Simulation summary

| Compound | System | Functional | Remark | Quadrupole coupling C_Q of ⁶⁷Zn [MHz] | Field-gradient asymmetry η |
|---|---|---|---|---|---|
| low-density a-InGaZnO₄ model with ρ = 5.53 g·cm⁻³ | Zn atom (bonded to 4 O; 3.60 Å from the defect) at an O vacancy holding two H (charge +2; as one H on metal and a hydroxyl; the missing O was bonded to 2 In and 2 Zn; nearest metals In at 1.9 Å, In at 2.1 Å, Zn at 2.4 Å, Zn at 3.1 Å and Ga at 3.6 Å) | r²SCAN | such values missed their lab check; a learned potential made the glass | 34.9 | 0.29 |